First-principles data

GGA-PBEsol gives KAuRe2O8 (I-4) a density of 6.819 g/cm³, a mean distance to the nearest neighbour of 1.880 Å, a lattice constant a of 5.542 Å, a lattice constant c of 11.68 Å and a mean distance from the K site to its 4 nearest neighbours of 2.627 Å.
PBE+D3(BJ) gives 1T-HfS2 (P-3m1) (-1% biaxial strain in the (0001) plane) a strain normal to the (0001) plane of 0.382 %.
r²SCAN predicts that the Nb-Mo compound NbMo (Cmm2) (-1.5% biaxial strain parallel to (001)) has a density of states within about 0.2 eV of the Fermi level of 0.634 states/eV per atom, an energy relative to the unstrained cell of 7.823 meV/atom and a mean in-plane stress, positive in tension of -4.847 GPa.
GLLB-SC gives CdZnTe2 (P3m1) (-0.75% uniaxial strain along [11-20]) a calculated band gap of 1.44 eV.
LDA (VWN) gives a nanosheet of TiSe₂ (titanium diselenide) (at the lattice parameters of SnSe₂) a calculated smallest direct gap of 0.212 eV.
r²SCAN predicts that TiTa5Ru6 (P2/m) (at 12 GPa) has a volume of 14.9 Å³/atom.
PET-OMat-S (machine-learned potential) gives MgMnOSe (Pm) (+1% biaxial strain parallel to (010)) an energy relative to the unstrained cell of 1.391 meV/atom and a mean in-plane stress, positive in tension of 1.389 GPa.
PET-OMAD-S (machine-learned potential) gives InGaAlSb₃ (indium gallium aluminum antimonide) (P3m1) a formation energy of -0.09 eV/atom.
SCAN predicts that HfNbAlC (P63mc) has a density of states within about 0.4 eV of the Fermi level of 0.299 states/eV per atom.
GGA-PBE gives GeO₆SnZn₂ (R3) (+1.5% biaxial strain parallel to (0001)) a volume of 11.4 Å³/atom.
HSE predicts that HOSc (Fddd) has a calculated smallest direct gap of 3.408 eV.
GGA-PBE gives the Ag-In-Sn compound AgInSn (P3m1) a formation energy of 0.05 eV/atom.